DFT results

[r²SCAN with spin–orbit coupling] VPd14Sn (P4/mmm): orbital moments (spins along a, V) = 0.020 μB
[r²SCAN with spin–orbit coupling] Rb2TcBrCl5 (I4mm): orbital moments (spins along c, Tc) = -0.023 μB, orbital moments (spins along c, Br) = 0.005 μB, orbital moments (spins along a, Tc) = -0.005 μB, orbital moments (spins along a, Br) = 0.004 μB
[r²SCAN with spin–orbit coupling] orthorhombic Cr-Pd-Au compound Cr2Pd6Au (#69): orbital moments (spins along b, Cr) = 0.007 μB, orbital moments (spins along c, Cr) = 0.027 μB
[r²SCAN with spin–orbit coupling] cubic Mn-Ru-Pd-Ga compound MnRuPdGa (#216): orbital moments (spins along [110], Ga) = -0.001 μB
[r²SCAN with spin–orbit coupling] tetragonal Mn-Pd-Ag compound MnPd12Ag3 (#123): orbital moments (spins along c, Mn) = 0.014 μB, orbital moments (spins along a, Mn) = 0.015 μB
[r²SCAN with spin–orbit coupling] trigonal ordered Cs1.5Rb0.5MnCl4 (#164): orbital moments (spins along c, Mn) = 0.004 μB, orbital moments (spins along a, Mn) = 0.005 μB
[r²SCAN with spin–orbit coupling] tetragonal barium iron rhodium arsenide BaFeRhAs2 (#119): orbital moments (spins along c, Fe) = 0.042 μB, orbital moments (spins along c, Rh) = 0.011 μB
[r²SCAN with spin–orbit coupling] tetragonal manganese rhodium gold nitride Mn2RhAuN (#123): orbital moments (spins along c, Mn) = 0.007 μB, orbital moments (spins along a, Mn) = 0.003 μB
[r²SCAN with spin–orbit coupling] tetragonal rubidium manganese hydride Rb3MnH5 (#140): orbital moments (spins along c, Mn) = 0.002 μB, orbital moments (spins along a, Mn) = 0.002 μB
[r²SCAN with spin–orbit coupling] monoclinic thallium strontium manganese bromide TlSrMnBr5 (#15): orbital moments (spins along [1 0 0.11], Mn) = 0.014 μB, orbital moments (spins along b, Mn) = 0.013 μB
[r²SCAN with spin–orbit coupling] orthorhombic titanium chromium germanide TiCrGe (#62): orbital moments (spins along b, Cr) = -0.013 μB, orbital moments (spins along c, Cr) = -0.014 μB
[r²SCAN with spin–orbit coupling] hexagonal hafnium chromium silicide HfCrSi (#189): orbital moments (spins along c, Hf) = -0.028 μB, orbital moments (spins along c, Cr) = -0.020 μB, orbital moments (spins along a, Hf) = -0.028 μB, orbital moments (spins along a, Cr) = -0.021 μB